Calculated properties

| compound | space group | system | method | remark | result | measured |
|---|---|---|---|---|---|---|
| CaGeSe₂ | #166 | - | DD-RSH-CAM with spin-orbit coupling | - | computed E_g 1.96 eV | - |
| BeLi₂SiO₄ | #7 | - | r²SCAN | - | average electron effective mass 0.58 m_e | - |
| Rb₂S₃ | #36 | - | evGW0 | - | computed E_g 3.69 eV | - |
| L12 Rh₃Hf | - | - | r²SCAN | - | formation enthalpy -0.78 eV atom⁻¹ | - |
| ZrWTc2 | Fm-3m | (211) surface | r²SCAN | - | surface energy σ 3.01 J m-2 | - |
| ZnV2O6 | C2/m | (100) surface | r²SCAN | - | adsorption energy of the undissociated H₂ molecule with the r²SCAN meta-GGA -0.18 eV | - |
| beta-AlNaO₂ | - | - | r²SCAN+rVV10 | - | V/N 12.2 Å³/atom | - |
| Zr₄Hf₈CN₇ | #160 | ISPIN = 1 | r²SCAN | - | D_calc 11.13 g/cm^3; atomization energy per atom 7.27 eV atom⁻¹; N(E_F) 0.333 per eV per atom | - |
| Ni2SiO4 | Fd-3m | gap: HSE06, wavelength: 589, thickness: 500 | r²SCAN+U with independent particles and HSE06's gap, at long wavelengths | - | independent-particle refractive index in the long-wavelength limit 1.89; Δn(ω→0) in the IPA 0.004 | Ni2SiO4 (orthorhombic, Pnma): refractive index = 1.976 (at 589 nm, least principal value) |
| HfCa₂O₄ | #55 | - | DD-r²SCANH with spin-orbit coupling | - | DD-r2SCANH minimum direct gap minus fundamental gap 0.00 eV | - |
| HfO₂ | #215 | ISPIN = 1 | r²SCAN0 | - | formation enthalpy -3.83 eV atom⁻¹ | HfO2 (monoclinic, P21/c): formation enthalpy = -1144 kJ/mol |
| Ta₃ScNa₆Si₆O₂₄ | #1 | - | r²SCAN+rVV10 | with most of the surface rearranged | proportion of the equilibrium particle surface occupied by the dominant facet type 27 % | - |
| CdZr3N4 | I4/mmm | - | r²SCAN | - | elastic shear modulus 138 GPa; tensile modulus 347 GPa | - |
| CrTe₃ | #14 | - | r²SCAN+rVV10 | - | V/N 29.2 Å³/atom | - |
| PbPt₂Tb₂ | #127 | - | r²SCAN | - | bulk modulus 105 GPa | - |
| AgPt₅Si | #123 | - | r²SCAN | - | mean formation energy of a set of vacancies 0.57 eV | - |